Within r²SCAN+rVV10, orthorhombic C<sub>10</sub>H<sub>4</sub>ClNO<sub>2</sub>S<sub>2</sub> (Pnma, no. 62) is found to have an electron mass (along b) of 0.91 m_e and an electron mass (along c) of 3.2 m_e.